Simulation summary

crystal; space group; functional; result
V6IrPd; Pm-3; r2SCAN; "mean Bader basin volume (V) 10.9 Å³; mean Bader basin volume (Ir) 22.8 Å³; mean Bader basin volume (Pd) 19.9 Å³"
Cs2RaNb2O7; C2/m; r2SCAN; "mean Bader charge (Cs) 0.85 e; mean Bader charge (Ra) 1.62 e; mean Bader charge (Nb) 2.79 e; mean Bader charge (O) -1.27 e"